crystal & case & method & remark & result \\
\hline
a-InGaZnO$_{4}$ at a low density of 4.75 g/cm³ & O atom (neighbours Ga at 1.87 Å (which has 4 O), In at 2.11 Å (4 O), In at 2.13 Å (5 O); 3.18 Å from the defect) at an O vacancy (charge +1; the missing O was bonded to 3 In and 1 Ga; nearest metals In at 2.0 Å, In at 2.3 Å, In at 2.5 Å, Ga at 2.7 Å and Zn at 3.5 Å) & DFT (r2SCAN) & a learned potential made the glass; this form is never the stable one in HSE06 & s-like net spin within the atom's PAW radius 0.004 electrons; on-site p spin magnetisation within the PAW radius 0.064 electrons \\
SiOCH model surface of methylated a-SiO$_{2}$ (2.8 Si-CH$_{3}$/nm², 1.4 OH/nm²) & reaction O-H* + Ru(dmpd)2 → O-Ru(dmpd)* + Hdmpd (Ru(dmpd)2 = bis(2,4-dimethylpentadienyl)ruthenium) at a full inhibitor layer of bis(dimethylamino)dimethylsilane (bound by SiMe2(NMe2)2 + H* → SiC4H12N* + C2H7N; 0.7 per nm²), at a gas pressure of 10 Pa, in a 1.45 nm² simulation cell & transition-state theory on optB88-vdW//r²SCAN+rVV10 & not checked against measurements; a higher saddle may lie on the way; from a constrained structure, not a true saddle; one patch of a glass that a learned potential made; the slab may have a lower form; the true top may be higher; with estimated vibrations & log10 of the site-normalized net reaction rate in s⁻¹ at 150 °C, with competing channels neglected -23.9; log10 of the site-normalized net reaction rate in s⁻¹ at 250 °C, with competing channels neglected -19.5; log10 of the site-normalized net reaction rate in s⁻¹ at 350 °C, with competing channels neglected -16.5 \\